formula  space group  case  functional  remark  ΔE_sub [eV]
MoW₂Ge₂Si₄  Cm, monoclinic  Ga_Ge (next to 1 Mo, 5 Si and 4 W), 1-in-6 replacement  WC  doubtful: it includes the strain energy of another functional's geometry  -0.1
InAlSb2  R3m  Pb substituting for Al, 1 in 7  SevenNet-0+D3(BJ) (machine-learned potential)  -  0.5